Simulation summary

* ordered Sc₀.₆Al₀.₂In₀.₂N (Imm2): PW91 (remark: doubtful: it includes the strain energy of another functional's geometry) mixing energy relative to Sc₃In₂N₅ and Sc₃Al₂N₅ in the Immm structure 37.50 meV per atom